Simulation summary

Cs₃Bi₂I₆Cl₃ [#164]
functional: optB86b-vdW
heat of formation: -1.22 eV atom⁻¹